We ran MS2 on aluminium monoxycarbide [No. 115] and found that its theoretical band gap is 1.3 eV.

When Sr2GeO4 [I4/mmm] (+2% biaxial strain in the (001) plane) is calculated with RS-DDH, the theoretical band gap is 5.3 eV.

When Nb5Pt [No. 12] is calculated with HSE, the theoretical band gap is 0.0 eV.

We ran HSE03+SOC on BaZnGa [No. 44] and found that its theoretical band gap is 0.0 eV.